DFT results

an extra Ni atom in amorphous In2O3, charge +3, mean over cells' lowest sites | r²SCAN (remark: a learned potential made the glass) | Bader charge on the Ni atom 1.39 e | total magnetisation 1 Bohr magnetons
MoP in P-6m2, Ni migration by the interstitial mechanism | r²SCAN | Q_Bader(Ni), lowest-energy state -0.48 e | μ(Ni) in the lowest-energy state 0 Bohr magnetons | defect-induced volume change upon relaxation, lowest-energy state 11.7 Å3 | d_min(Ni-P) in the lowest-energy configuration 2.04 angstrom | d_min(Ni-Mo) in the lowest-energy configuration 2.54 angstrom